Within G0W0@ωB97X-D3(BJ)//ωB97X-D3(BJ), gaseous IrCp(CO)(N2) (name: carbonyl(cyclopentadienyl)(dinitrogen)iridium) (remark: not checked against measurements) is found to have a binding energy of occupied level 13 counted down from the HOMO, degenerate levels counted once of 16.2 eV, a binding energy of occupied level 14 counted down from the HOMO, degenerate levels counted once of 18.1 eV, a binding energy of occupied level 15 counted down from the HOMO, degenerate levels counted once of 18.4 eV, a binding energy of occupied level 16 counted down from the HOMO, degenerate levels counted once of 18.5 eV, a binding energy of occupied level 17 counted down from the HOMO, degenerate levels counted once of 18.5 eV and a binding energy of occupied level 18 counted down from the HOMO, degenerate levels counted once of 20.2 eV. Within G0W0@ωB97X-D3(BJ)//ωB97X-D3(BJ), gaseous Mo(PF3)2 (name: bis(trifluorophosphine)molybdenum) (remark: not checked against measurements; a ground state's spin is unsure) is found to have a binding energy of occupied level 13 counted down from the HOMO, degenerate levels counted once of 18.1 eV, a binding energy of occupied level 14 counted down from the HOMO, degenerate levels counted once of 18.6 eV, a binding energy of occupied level 15 counted down from the HOMO, degenerate levels counted once of 21.8 eV, a binding energy of occupied level 16 counted down from the HOMO, degenerate levels counted once of 37.4 eV and a binding energy of occupied level 17 counted down from the HOMO, degenerate levels counted once of 38.9 eV. Within G0W0@ωB97X-D3(BJ)//ωB97X-D3(BJ), gaseous HfCpF2 (name: (cyclopentadienyl)difluorohafnium) (remark: not checked against measurements) is found to have a binding energy of occupied level 13 counted down from the HOMO, degenerate levels counted once of 15.0 eV, a binding energy of occupied level 14 counted down from the HOMO, degenerate levels counted once of 18.2 eV, a binding energy of occupied level 15 counted down from the HOMO, degenerate levels counted once of 18.6 eV, a binding energy of occupied level 16 counted down from the HOMO, degenerate levels counted once of 23.2 eV, a binding energy of occupied level 17 counted down from the HOMO, degenerate levels counted once of 27.6 eV and a binding energy of occupied level 18 counted down from the HOMO, degenerate levels counted once of 34.6 eV. Within G0W0@ωB97X-D3(BJ)//ωB97X-D3(BJ), gaseous AsMe2(NEt2) (name: (diethylamino)dimethylarsine) is found to have a binding energy of occupied level 13 counted down from the HOMO, degenerate levels counted once of 17.7 eV and a binding energy of occupied level 14 counted down from the HOMO, degenerate levels counted once of 19.2 eV. gaseous Sn(NEtMe)3 (name: tris(ethylmethylamido)tin) was studied in G0W0@ωB97X-D3(BJ)//ωB97X-D3(BJ) (remark: not checked against measurements), where its binding energy of occupied level 13 counted down from the HOMO, degenerate levels counted once equals 13.4 eV, its binding energy of occupied level 14 counted down from the HOMO, degenerate levels counted once equals 13.7 eV, its binding energy of occupied level 15 counted down from the HOMO, degenerate levels counted once equals 14.1 eV, its binding energy of occupied level 16 counted down from the HOMO, degenerate levels counted once equals 14.5 eV, its binding energy of occupied level 17 counted down from the HOMO, degenerate levels counted once equals 15.0 eV and its binding energy of occupied level 18 counted down from the HOMO, degenerate levels counted once equals 15.4 eV.